Calculated properties

ordered MgW<sub>0.5</sub>Mo<sub>0.5</sub>O<sub>3</sub> (R3, no. 146), substitutional calcium on the magnesium site (Ca<sub>Mg</sub>) (site 1 of 2), 1 in every 8 substituted by DFT-PBEsol → ΔE<sub>sub</sub> -1.0 eV
RuAl2 (I4/mmm), Pd substituting for Ru, 1 in 16 by PET-OMAD-S (machine-learned potential) → ΔE<sub>sub</sub> 0.6 eV
ordered Ge<sub>0.7</sub>Si<sub>0.3</sub> (I-4m2, no. 119), substitutional antimony on the germanium site (Sb<sub>Ge</sub>) (site 3 of 4), 1 in every 21 substituted by optB88-vdW (remark: doubtful: it includes the strain energy of another functional's geometry) → ΔE<sub>sub</sub> 1.1 eV
La<sub>7</sub>Pt<sub>2</sub>Te<sub>2</sub> (Imm2, no. 44), substitutional zirconium on the lanthanum site (Zr<sub>La</sub>) (3-fold site), 1 in every 21 substituted by DFT-PBEsol → ΔE<sub>sub</sub> 1.5 eV
MoN (P6<sub>3</sub>/mmc, no. 194), substitutional strontium on the molybdenum site (Sr<sub>Mo</sub>) (site 1 of 2), 1 in every 16 substituted by vdW-DF-cx (remark: doubtful: it includes the strain energy of another functional's geometry) → ΔE<sub>sub</sub> 1.7 eV
GeSe<sub>2</sub> (I-42d, no. 122), substitutional bismuth on the germanium site (Bi<sub>Ge</sub>), 1 in every 16 substituted by DFT-HSE06 → ΔE<sub>sub</sub> 1.3 eV
chalcopyrite ZnSnAs2 (I-42d), Pt substituting for Sn, 1 in 8 by MACE-MPA-0 (machine-learned potential) → ΔE<sub>sub</sub> 0.6 eV
Mg<sub>2</sub>BiPO<sub>6</sub> (Cmcm, no. 63), substitutional selenium on the oxygen site (Se<sub>O</sub>) (4-fold site), 1 in every 24 substituted by r2SCAN+rVV10 → ΔE<sub>sub</sub> 4.8 eV
Ga2S2Te (I41md), I substituting for Te, 1 in 6 by r2SCAN+rVV10 → ΔE<sub>sub</sub> 1.1 eV
Ag<sub>3</sub>BiTe<sub>4</sub> (C2/m, no. 12), substitutional sulfur on the tellurium site (S<sub>Te</sub>) (next to 4 Ag and 2 Bi), 1 in every 12 substituted by DFT-HSE06 (remark: doubtful: it includes the strain energy of another functional's geometry) → ΔE<sub>sub</sub> 0.2 eV
InAl<sub>5</sub>As<sub>4</sub>Sb<sub>2</sub> (P3m1, no. 156), substitutional mercury on the aluminum site (Hg<sub>Al</sub>) (site 4 of 5), 1 in every 20 substituted by MACE-MPA-0 (machine-learned potential) → ΔE<sub>sub</sub> 1.1 eV
Sr<sub>3</sub>ZrAl<sub>2</sub>O<sub>9</sub> (P-3m1, no. 164), substitutional tin on the aluminum site (Sn<sub>Al</sub>), 1 in every 4 substituted by rev-vdW-DF2 (remark: doubtful: it includes the strain energy of another functional's geometry) → ΔE<sub>sub</sub> 3.2 eV
VWCr<sub>2</sub> (P4/mmm, no. 123), substitutional tantalum on the tungsten site (Ta<sub>W</sub>), 1 in every 8 substituted by PET-MAD-S 1.6 (machine-learned potential) → ΔE<sub>sub</sub> 0.1 eV
Ta2CoAl3 (R-3m), W substituting for Ta, 1 in 8 by DFT-HSE06 → ΔE<sub>sub</sub> 0.4 eV
MoP2 (Cmc21), Y substituting for Mo, 1 in 12 by PET-OMat-S (machine-learned potential) → ΔE<sub>sub</sub> 0.5 eV
ordered In<sub>0.5</sub>Ga<sub>0.5</sub>Se (R3m, no. 160), substitutional cadmium on the gallium site (Cd<sub>Ga</sub>) (site 1 of 2), 1 in every 8 substituted by r2SCAN+D3(BJ) → ΔE<sub>sub</sub> 0.9 eV
HfPtSi (Pnma), Nb substituting for Hf, 1 in 8 by optB88-vdW (remark: doubtful: it includes the strain energy of another functional's geometry) → ΔE<sub>sub</sub> 0.9 eV
HfTi<sub>2</sub>GeO<sub>8</sub> (Immm, no. 71), substitutional phosphorus on the oxygen site (P<sub>O</sub>) (next to 1 Hf and 2 Ti), 1 in every 32 substituted by DFT-HSE06 → ΔE<sub>sub</sub> 7.2 eV
YAu<sub>2</sub>Al<sub>4</sub>Si (P4/nmm, no. 129), substitutional platinum on the gold site (Pt<sub>Au</sub>) (5-fold site), 1 in every 8 substituted by PET-OMAD-S (machine-learned potential) → ΔE<sub>sub</sub> -1.5 eV
ordered Cs<sub>0.5</sub>Rb<sub>1.5</sub>KAs (P3m1, no. 156), substitutional barium on the cesium site (Ba<sub>Cs</sub>), 1 in every 4 substituted by PET-OMat-S (machine-learned potential) → ΔE<sub>sub</sub> -0.6 eV
Au<sub>2</sub>CuAlTe<sub>4</sub> (I-42m, no. 121), substitutional silver on the copper site (Ag<sub>Cu</sub>), 1 in every 4 substituted by PET-MAD-S 1.6 (machine-learned potential) → ΔE<sub>sub</sub> 0.2 eV
ordered Hf<sub>0.25</sub>Zr<sub>0.75</sub>Bi (Pmmn, no. 59), substitutional tin on the bismuth site (Sn<sub>Bi</sub>) (site 1 of 3), 1 in every 16 substituted by DFT-PBEsol → ΔE<sub>sub</sub> 0.0 eV
PtTe<sub>2</sub> (P-3m1, no. 164), substitutional hafnium on the platinum site (Hf<sub>Pt</sub>), 1 in every 9 substituted by DFT-HSE06 (remark: doubtful: it includes the strain energy of another functional's geometry) → ΔE<sub>sub</sub> 0.0 eV
ScRuAl<sub>5</sub> (P4/mmm, no. 123), substitutional gold on the ruthenium site (Au<sub>Ru</sub>), 1 in every 4 substituted by DFT-r2SCAN (remark: doubtful) → ΔE<sub>sub</sub> 0.8 eV
B-type Y<sub>2</sub>O<sub>3</sub>, substitutional tantalum on the yttrium site (Ta<sub>Y</sub>) (site 2 of 3), 1 in every 18 substituted by DFT (LDA) (remark: doubtful: it includes the strain energy of another functional's geometry) → ΔE<sub>sub</sub> 5.1 eV
Ca<sub>2</sub>PtAu (Fm-3m, no. 225), substitutional yttrium on the calcium site (Y<sub>Ca</sub>), 1 in every 16 substituted by r2SCAN+SOC (remark: doubtful: it includes the strain energy of another functional's geometry) → ΔE<sub>sub</sub> -0.6 eV
KTaO3 (C2/c), Ca substituting for K, 1 in 8 by DFT-PBEsol → ΔE<sub>sub</sub> -1.0 eV
HfZrAsP (P-6m2), S substituting for P, 1 in 8 by DFT-PBEsol → ΔE<sub>sub</sub> -0.2 eV
cubic NbC, substitutional indium on the niobium site (In<sub>Nb</sub>), 1 in every 16 substituted by r2SCAN+SOC → ΔE<sub>sub</sub> 5.2 eV
thortveitite-type Sc2Ge2O7 (C2/m), Sn substituting for Sc, 1 in 6 by DFT-HSE06 → ΔE<sub>sub</sub> 7.1 eV
HfCl<sub>2</sub>Br<sub>2</sub> (P2/c, no. 13), substitutional sulfur on the bromine site (S<sub>Br</sub>), 1 in every 12 substituted by r2SCAN+D3(BJ) → ΔE<sub>sub</sub> 2.4 eV
K2NaNbO4 (I-4), Rb substituting for K (site 2 of 2), 1 in 10 by AM05 (remark: doubtful: it includes the strain energy of another functional's geometry) → ΔE<sub>sub</sub> 0.2 eV